ordered Mg0.5Zn0.5Se (P-4m2, tetragonal)
functional: GGA-PBEsol
excess enthalpy over a mechanical mixture of F-43m ZnSe and F-43m MgSe: 16.57 meV atom⁻¹